Calculated properties

DFT-HSE06 run on YAu2 [I4/mmm, no. 139], r2SCAN-optimized geometry finished: (ρ₀λ)_a, constant mean free path = 17.5 ×10⁻¹⁶ Ω m², c-axis ρ₀λ figure of merit in the constant-mean-free-path approximation = 15.1 ×10⁻¹⁶ Ω m², ρ·λ (constant-MFP model, with ρ taken as 3/Tr σ) = 16.6 ×10⁻¹⁶ Ω m²
RPBE run on MgCu2 [Fd-3m, no. 227] (remark: not checked against measurements) finished: ρλ at constant λ = 8.53 ×10⁻¹⁶ Ω m²